formula	space group	case	functional	remark	result
TaFe$_{4}$Pt	F$\bar{4}$3m	-	DFT (r2SCAN)	-	real part of the dielectric constant at a wavelength of 633 nm -0.76
Pt4SnSb3	Pmm2	-	DFT (r2SCAN)	-	CIE a* -3
Sc$_{2}$Mn$_{3}$Co	Cmcm	-	DFT (r2SCAN)	-	avg. spin mag. moment per Co (own + induced) 0.43 μB
Ge$_{2}$SiAs$_{3}$	C2/m	V$_{As}$, 4i position, fractional coordinates 0.34, 0, 0.95	DD-RSH-CAM	-	charge-state transition level (+1/0) referenced to the VBM 0.03 eV; charge-state transition level (+1/0) under the CBM 1.08 eV; charge-state transition level (0/-1) referenced to the VBM 0.46 eV; charge-state transition level (0/-1) under the CBM 0.65 eV; charge-state transition level (-1/-2) referenced to the VBM 0.93 eV; charge-state transition level (-1/-2) under the CBM 0.18 eV
BaAg$_{2}$GeTe$_{3}$Se	P1	-	r2SCAN+rVV10	-	rms displacement of Ge along the a axis at 298 K 0.122 Å; u$_{rms}$(Ge) along b at 298 K 0.116 Å; square root of the c-axis mean-square displacement (MSD) of Ge at 298 K 0.123 Å; rms displacement of Te along the a axis at 298 K 0.137 Å; u$_{rms}$(Te) along b at 298 K 0.137 Å; square root of the c-axis mean-square displacement (MSD) of Te at 298 K 0.134 Å
Cu$_{2}$HgO$_{4}$	I4$_{1}$/a	-	GW (G0W0@r2SCAN)	-	calculated lowest direct bandgap 0.96 eV; quasi-particle pole strength at the valence band top 0.66; Z factor at the conduction band edge 0.67; calculated electronic band gap E$_{g}$ with SOC included 0.95 eV; calculated min. direct gap (incl. SOC) 0.95 eV
Lu(SeO$_{3}$)F	P2$_{1}$/m	Hf$_{Lu}$, under the most favorable growth conditions for the defect	r2SCAN with HSE06 band edges	-	E$_{f}$(q = +1, E$_{F}$ = E$_{VBM}$) -1.59 eV; E$_{f}$(q = 0, E$_{F}$ = E$_{VBM}$) 2.06 eV
ScPtAlSi	Cmc2$_{1}$	-	DFT (r2SCAN)	-	electric field gradient (EFG) V$_{zz}$ at platinum nuclei 12.9 ×10²¹ V/m²; η$_{Q}$(Pt) 0.16
As$_{2}$TeSe$_{2}$	C2/m	V$_{Se}$, 4i position, fractional coordinates 0.14, 0, 0.97	hybrid DFT (HSE06)	further charges may be stable	charge-state transition level (+2/0) referenced to the VBM 0.57 eV; charge-state transition level (+2/0) under the CBM 0.43 eV
Bi$_{3}$AsTe$_{6}$	R3m	electrons in the conduction band	r2SCAN + spin-orbit coupling	The undoped crystal's own electrons and holes change the coefficient by 10 μV/K or more up to 10¹⁹ per cm³ at 300 K, up to 10¹⁹ at 600 K and up to 10²⁰ at 900 K, and the second set's often at heavier doping and lower temperature too. Those values, of which some even have their sign reversed, hang on the gap, and on giving electrons and holes the same relaxation time. r2SCAN usually makes a gap too narrow. HSE06 gives these bands a gap of 0.07 eV	S at carrier concentration 1e+18 cm⁻³ and T = 900 K -13 uV/K; S at carrier concentration 1e+19 cm⁻³ and T = 900 K -29 uV/K
Ca$_{3}$Co$_{4}$Ga$_{4}$	I$\bar{4}$3m	-	DFT (r2SCAN)	With all its spins parallel, the crystal lies 57 meV per spin above this order in r2SCAN, which is far more than in the model. So its spins don't follow the model, and none of these values can be relied on	Curie–Weiss θ 105 K
Sr$_{6}$AmO$_{8}$	Fm$\bar{3}$m	-	r2SCAN shifted to the HSE06 gap	-	lowest photon energy with direct absorption coefficient α$_{dir}$ ≥ 10 μm⁻¹ 2.77 eV
α-FeP$_{4}$	P2$_{1}$/c	V$_{P}$, 4e Wyckoff site, (x, y, z) = (0.35, 0.11, 0.15)	hybrid DFT (HSE06)	further charges may be stable	charge-state transition level (+1/0) referenced to the VBM 0.79 eV; charge-state transition level (+1/0) under the CBM 1.26 eV; charge-state transition level (0/-1) referenced to the VBM 0.98 eV; charge-state transition level (0/-1) under the CBM 1.07 eV
B1 Cl2 Cs1 O3 Zn2	R32, rhombohedral	at 300 K	DFT (r2SCAN)	-	percentage contribution of four-phonon processes to the scattering of heat-carrying phonons 18; coherence contribution to lattice thermal conductivity in percent 16
Na$_{2}$HgNiF$_{6}$	P2$_{1}$/c	-	r2SCAN+U	-	electric field gradient (EFG) V$_{zz}$ at mercury nuclei -11.7 ×10²¹ V/m²; η$_{Q}$(Hg) 0.82
C$_{6}$H$_{4}$Br$_{5}$Mo$_{2}$S$_{4}$	R$\bar{3}$	-	r2SCAN+rVV10	-	formation energy -0.2 eV atom⁻¹